We ran hybrid DFT (HSE06) on NaAgO in F-43m and found that its calculated smallest direct gap is 0.174 eV.

When the (100) surface of La4N2S3 in Pnnm (10.2 Å film) is calculated with r2SCAN+D3(BJ), the calculated smallest direct gap is 1.530 eV.

We ran HSE06@PBE on the ordered Ga<sub>0.8</sub>Al<sub>0.2</sub>As(1 0 0) surface in Imm2 (6.0 Å thick) and found that its calculated smallest direct gap is 1.144 eV. Experimentally, Ga0.8Al0.2As (alloy, F-43m) has a band gap of 1.7 eV (film, host layers of quantum well solar cell).

We ran hybrid DFT (HSE06) on the ordered In<sub>0.2</sub>Ga<sub>0.8</sub>As(1 0 0) surface in Imm2 (8.3 Å thick) and found that its calculated smallest direct gap is 1.711 eV. Experimentally, In0.2Ga0.8As (alloy, F-43m) has a band gap of 1.13 eV (film, 300 K, direct, epitaxial single crystal on (100) GaAs, n = 1e17 to 1e18 cm-3, electroreflectance).